Simulation summary

ωB97M-V//ωB97X-D3(BJ) gives gas-phase negative ion formation via e⁻ + SiF3O → SiOF2⁻ + F (remark: not checked against measurements) a reaction threshold energy from thermochemistry at 0 K of 2.71 eV.
ωB97M-V//ωB97X-D3(BJ) predicts that the gas-phase dissociative ionization e⁻ + ZnPh2 → ZnPh + Ph⁺ + 2 e⁻ (remark: not checked against measurements) has a reaction threshold energy from thermochemistry at 0 K of 11.66 eV.
r2SCAN-D4//ωB97X-D3(BJ) gives the gas-phase dissociative electron attachment e⁻ + RuO2H → Ru(O)H + O⁻ (remark: not checked against measurements) a reaction threshold energy from thermochemistry at 0 K of 3.92 eV.
B2GP-PLYP-D3(BJ)//ωB97X-D3(BJ) predicts that the gas-phase dissociative electron attachment e⁻ + TiCpMe → TiMe⁻ + Cp (remark: not checked against measurements) has a reaction threshold energy from thermochemistry at 0 K of 3.75 eV.
B2GP-PLYP-D3(BJ)//ωB97X-D3(BJ) predicts that the gas-phase dissociative ionization e⁻ + SiMe3(OPh) → SiMe3 + OPh⁺ + 2 e⁻ (remark: not checked against measurements) has a reaction threshold energy from thermochemistry at 0 K of 12.90 eV.
r2SCAN-D4//ωB97X-D3(BJ) gives the gas-phase dissociative electron attachment e⁻ + SiF2I2 → SiFI2⁻ + F (remark: not checked against measurements) a reaction threshold energy from thermochemistry at 0 K of 3.37 eV.
PBE0-D3(BJ)//ωB97X-D3(BJ) gives electron-attachment-induced dissociation of gaseous BrF into Br⁻ and a neutral fluorine atom (remark: not checked against measurements) a reaction threshold energy from thermochemistry at 0 K of -0.80 eV.
r2SCAN-D4//ωB97X-D3(BJ) gives the gas-phase ion-pair formation e⁻ + SiClBr3 → SiClBr2⁺ + Br⁻ + e⁻ (remark: not checked against measurements) a reaction threshold energy from thermochemistry at 0 K of 8.17 eV.
CCSD(T)//ωB97X-D3(BJ) gives the gas-phase dissociative electron attachment e⁻ + IrF3Cl → IrF3⁻ + Cl (remark: not checked against measurements; a ground state's spin is unsure) a reaction threshold energy from thermochemistry at 0 K of -0.18 eV.
ωB97M-V//ωB97X-D3(BJ) gives the gas-phase ion-pair dissociation e⁻ + MoCl2(CO)3 → MoCl(CO)3⁺ + Cl⁻ + e⁻ (remark: not checked against measurements; far from the other functionals; a ground state's spin is unsure) a reaction threshold energy from thermochemistry at 0 K of 7.63 eV.
ωB97M-V//ωB97X-D3(BJ) gives the inelastic electron–Ge2H6 collision yielding the cation GeH3⁺ and the anion GeH3⁻ in the gas phase (remark: not checked against measurements) a reaction threshold energy from thermochemistry at 0 K of 9.17 eV.
r2SCAN-D4//ωB97X-D3(BJ) gives the gas-phase dissociative electron attachment e⁻ + MePO3H2 → CH3P(O)OH⁻ + OH (parent molecule: methylphosphonic acid) (remark: not checked against measurements) a reaction threshold energy from thermochemistry at 0 K of 3.27 eV.
PBE0-D3(BJ)//ωB97X-D3(BJ) gives the gas-phase dissociative ionization e⁻ + GeF4(NCMe) → GeF4 + MeCN⁺ + 2 e⁻ (NCMe: acetonitrile) (remark: not checked against measurements) a reaction threshold energy from thermochemistry at 0 K of 12.10 eV.
B2GP-PLYP-D3(BJ)//ωB97X-D3(BJ) predicts that the gas-phase ion-pair dissociation e⁻ + SnH(SiH3) → Sn(SiH3)⁺ + H⁻ + e⁻ (remark: not checked against measurements) has a reaction threshold energy from thermochemistry at 0 K of 9.05 eV.
PBE0-D3(BJ)//ωB97X-D3(BJ) gives the gas-phase dissociative electron attachment e⁻ + SnMe(OH)3 → Sn(OH)3 + CH3⁻ (remark: not checked against measurements) a reaction threshold energy from thermochemistry at 0 K of 2.90 eV.
B2GP-PLYP-D3(BJ)//ωB97X-D3(BJ) predicts that the TaF3 + O⁺ + 2e⁻ channel in the electron ionization of gas-phase TaOF3 (remark: not checked against measurements) has a reaction threshold energy from thermochemistry at 0 K of 21.73 eV.